DFT-PBEsol run on Rb₂AuCuTe₂ [C2/m] finished: bulk elastic modulus = 14 GPa
PET-OMAD-S (machine-learned potential) run on Au₃In₄ [Cmmm] (remark: doubtful: it relaxed to a cell whose proportions differ from the given one's by over 8%) finished: bulk elastic modulus = 61 GPa
SOGGA run on CaC2-type yttrium dicarbide (remark: without LO-TO splitting) finished: highest-frequency Γ mode without LO–TO splitting = 1636 cm^-1
DFT-PBEsol run on calcium scandate [P2₁/m] finished: softest optical mode frequency at q = 0 (negative if unstable) = 93.06 cm^-1, average ε∞ = 4.215, direction-averaged n(0) = 2.053
GW (G0W0@r2SCAN) run on Al₃NAs₂ [I4̄m2], under biaxial strain of +4.5% in the (001) plane, other dimensions fixed finished: calculated lowest direct band-gap energy E_dir = 1.343 eV
DFT-r2SCAN run on Rb₂CsTcO₄ [I4̄] finished: E_form = -1.68 eV per atom
PET-OMat-S (machine-learned potential) run on SrCaSn₂TeS₃ [Pm] finished: bulk elastic modulus = 28 GPa
DFT-HSE06 run on BaMoAsO₆ [P312] finished: calculated energy band gap = 1.61 eV